First-principles data

Within HSE06//r2SCAN+rVV10, the reaction OH(surface) + HBr(g) → Br(surface) + H2O(g) on Br-substituted hydroxylated hexagonal La2O3(0001) (rearranged OH termination, 2.5 OH replaced per nm²) (1.20 nm² slab cell) (remark: not checked against measurements; a rebuilt layer, which a real surface needn't reach) is found to have a cumulative average reaction energy up to this coverage, starting from zero of -1.20 eV and a mean ΔE_rxn from 0.8 nm⁻² up to this coverage of -1.01 eV.
the gas-phase addition MoOF4 + BH3 → MoH(BH2O)F4 was studied in ωB97X-D3(BJ), where its first reactant's Hirshfeld charge on molybdenum equals 1.13 e, its d(B–H) of the reacting bond in the second reactant equals 1.20 Å, its B–H Mayer bond order in the second reactant (reacting bond) equals 0.98 and its Hirshfeld charge at the B center of the second reactant equals 0.18 e.
Within transition-state theory on optB88-vdW//r2SCAN+rVV10, GeCl4 adsorbed on dried amorphous SiO2, with strained, exposed Si and 1.4 free OH per nm² (1.45 nm² cell) (remark: not checked against measurements; one patch of a glass that a learned potential made; the slab has a lower form) is found to have a kB T² d ln k_des/dT for molecular desorption at 250 °C of 0.63 eV, a log10 of the rate constant for non-dissociative desorption in s⁻¹ at 150 °C of 8.5, a log10 of the rate constant for non-dissociative desorption in s⁻¹ at 250 °C of 9.9, a log10 of the rate constant for non-dissociative desorption in s⁻¹ at 350 °C of 10.9 and a log10 of the rate constant for non-dissociative desorption in s⁻¹ at 450 °C of 11.6.
A Sn–Si defect pair (Sn_Si–Si_i) in Si-I (net magnetization 1 μB (q = +1), 0 μB (q = 0), metastable geometry for q = +1) was studied in HISS (remark: one charge is never the lowest (negative U); it has rearranged away from the named sites; the pair isn't bound at some charges; such values missed their lab check), where its E(q = +1, Req of q = 0) − E(q = +1, Req of q = +1) equals 0.57 eV and its E(q = 0, Req of q = +1) − E(q = 0, Req of q = 0) equals 0.28 eV.
The mean line of the regular O atoms inside the amorphous Al2O3 in a stack of amorphous InGa3Zn2O8 capped with amorphous Al2O3 was studied in r2SCAN ΔSCF on HSE06 geometries (remark: one small model of the interface; includes this model's interface dipole), where its O 1s binding energy shift relative to the average inside the amorphous InGa3Zn2O8 equals 0.21 eV.
Within r2SCAN, a Zn atom (bonded to 4 O at 1.88 to 2.03 Å) in a-InZnO (In:Zn = 1:2) (sample 2, generated by quenching, no defect introduced) (remark: such values missed their lab check; a learned potential made the glass; the sign means little, as η is near 1) is found to have a zinc-67 quadrupolar coupling C_Q of -23.1 MHz and an EFG asymmetry parameter η of 0.95.
Within scalar-relativistic ωB97M-V, the isolated neutral P–Cs diatomic system (zero of energy at infinitely separated atoms, lowest electronic state obtained) (remark: not checked against measurements) is found to have a potential energy of interaction with the atoms 0.25 Å apart of 8605.2 eV, a potential energy of interaction with the atoms 0.3 Å apart of 5736.2 eV, a potential energy of interaction with the atoms 0.35 Å apart of 3902.1 eV, a potential energy of interaction with the atoms 0.4 Å apart of 2734.4 eV, a potential energy of interaction with the atoms 0.45 Å apart of 1986.4 eV and a potential energy of interaction with the atoms 0.5 Å apart of 1491.4 eV.
Within r2SCAN+rVV10, BCl3 on an otherwise clean Ir(111) surface (adsorbed as the whole molecule, 0.98 per square nanometre) (remark: this method missed its lab check; at best metastable, as a reacted form is lower in r2SCAN+rVV10) is found to have an adsorption energy E_ads (negative = exothermic) of -1.37 eV.